{"compound": "Ge3Si11", "space_group": "Cm", "system": "neutral Si-on-Ge antisite (site 3 of 3), 28-atom cell, Si-rich", "method": "PBEsol", "defect formation energy [eV]": 0.01}
{"compound": "Mg2FeO4", "space_group": "Fddd", "system": "neutral Mg vacancy, 28-atom cell, from the pure elements", "method": "MS1", "remark": "doubtful: it includes the strain energy of another functional's geometry", "defect formation energy [eV]": 6.30}